compound & space group & method & remark & net magnetization [Bohr magnetons per atom] \\
\hline
monoclinic GeV$_3$O$_9$ & No. 9 & r2SCAN+U & the magnetic order is undecided & 0.08 \\
orthorhombic Cu$_3$SiO$_4$ & No. 66 & r2SCAN+U & - & 0.00 \\